Relaxed structures from a DFT study of the reaction Ti(N(CH3)2)2Cl2* → Ti(CH3NCH2)(N(CH3)2)Cl2* + H* on Si-terminated C54-TiSi2(111) precovered with 7.3 CH3 per nm²

They can include metastable forms and reference structures, such as a clean host or a free molecule. Learned potentials proposed many of the starting structures, and made any amorphous part.

A slab (C10H30Si48Ti24), relaxed in rev-vdW-DF2 with the first 30 atoms held:
112
Lattice="11.8869 0 0 -3.2621 11.4608 0 0 0 27.5" pbc="T T F"
Si 0.07 2.651 6
Si 6.014 2.651 6
Si 2.945 6.471 6
Si 8.889 6.471 6
Si -0.123 10.292 6
Si 5.82 10.292 6
Si 3.042 1.896 6.934
Si 8.986 1.896 6.934
Si -0.026 5.716 6.934
Si 5.917 5.716 6.934
Si 2.849 9.536 6.934
Si 8.792 9.536 6.934
Ti 5.072 0.384 7.256
Ti 11.016 0.384 7.256
Ti 2.004 4.204 7.256
Ti 7.947 4.204 7.256
Ti -1.065 8.024 7.256
Ti 4.879 8.024 7.256
Ti -0.968 3.448 8.19
Ti 4.975 3.448 8.19
Ti 1.907 7.269 8.19
Ti 7.85 7.269 8.19
Ti -1.162 11.089 8.19
Ti 4.782 11.089 8.19
Si 1.062 1.936 8.512
Si 7.005 1.936 8.512
Si 3.937 5.757 8.512
Si 9.88 5.757 8.512
Si 0.868 9.577 8.512
Si 6.812 9.577 8.512
Si 3.994 1.215 9.433
Si -2.161 8.858 9.443
Si 3.786 8.86 9.438
Si 9.966 1.207 9.476
Si 0.918 5.021 9.454
Si 6.867 5.026 9.472
Si 2.941 3.442 9.728
Si 8.88 3.428 9.714
Si -0.131 7.27 9.687
Si 5.787 7.274 9.738
Si 2.724 11.109 9.723
Si 8.707 11.115 9.747
Si 2.821 6.508 10.55
Si 8.75 6.518 10.526
Si 5.748 10.33 10.544
Si -0.237 10.326 10.591
Si 0.006 2.739 10.717
Si 5.938 2.736 10.652
Ti 7.929 1.129 11.121
Ti 2.047 1.178 11.117
Ti -1.126 5.028 11.091
Ti 4.837 5.008 11.108
Ti 1.827 8.787 11.128
Ti 7.795 8.848 11.196
Ti -1.205 8.008 11.821
Ti 1.919 4.196 11.916
Ti 7.863 4.237 11.878
Ti 4.92 0.295 11.979
Ti 11.05 0.442 12.005
Ti 4.791 8.012 11.953
Si 9.825 2.706 12.066
Si 0.841 6.533 12.139
Si 3.774 10.302 12.107
Si 4.042 2.729 12.23
Si -2.041 10.342 12.296
Si 6.772 6.505 12.385
Si 9.177 6.261 13.023
Si 3.079 6.374 13.075
Si 0.232 9.82 13.13
Si 6.005 10.221 13.053
Si 6.335 2.078 13.188
Si 1.113 1.889 13.619
H 10.517 0.672 13.946
H 1.319 4.585 13.905
H 7.394 4.406 13.967
H -0.326 3.956 14.09
C 6.098 7.103 14.116
H 5.193 7.761 14.113
C 0.732 3.689 14.216
H 2.069 11.335 14.225
C 11.454 1.037 14.445
C 6.912 3.479 14.356
C 5.95 0.749 14.54
H 6.876 7.667 14.646
H 5.804 6.222 14.706
H 2.835 0.429 14.798
H 6.886 0.322 14.926
H 6.028 3.836 14.909
C 9.398 6.307 14.943
H -0.054 0.186 15.03
C 2.39 1.417 14.958
H 3.202 2.162 14.953
C 3.041 6.259 15.012
C 0.517 9.257 14.954
C 5.955 10.237 14.995
H 11.044 1.789 15.139
H 7.628 3.029 15.063
H 1.577 8.978 15.074
H -1.496 5.891 15.18
H -0.101 8.377 15.186
H 0.963 3.634 15.294
H 9.364 7.342 15.315
H 5.386 1.235 15.352
H 3.54 5.336 15.351
H 1.995 6.226 15.351
H 5.133 9.603 15.36
H 6.902 9.871 15.422
H 5.794 11.26 15.366
H 8.635 5.715 15.473
H 3.532 7.118 15.491
H 0.284 10.051 15.68
H 1.903 1.438 15.948
